- A15 Nb3Ge (No. 223), Sb_Nb defect, 1-in-24 replacement: optB88-vdW density of states within about 0.4 eV of the Fermi energy 0.859 states/eV per atom